{"formula": "surface of amorphous HfO2, initially clean, with HBr adsorbed at an areal density of 2.5 nm⁻²", "case": "in-plane supercell area: 1.20 nm2", "xc": "r²SCAN+rVV10", "remark": "a rebuilt layer, which a real surface needn't reach; one patch of a glass that a learned potential made", "number of broken back bonds per cell": 1}
{"formula": "initially bare AlN(10-10) with 3.2 N per nm² removed and 3 Br put in place of each", "case": "in-plane supercell area: 0.93 nm2", "xc": "r²SCAN+rVV10", "remark": "a rebuilt layer, which a real surface needn't reach", "number of broken back bonds per cell": 1}